* Co<sub>2</sub>AuCu<sub>2</sub>In in P3m1: r2SCAN net magnetic moment 0.49 μB per atom
* VPSe in Immm: PBEsol net magnetic moment 0.10 μB per atom
* Tl2MnSnTe4 in I-42m, +2% biaxial strain in the (001) plane: PBEsol net magnetic moment 0.00 μB per atom
* L10 MnRh, lattice fixed to that of VRh: BEEF-vdW net magnetic moment 1.70 μB per atom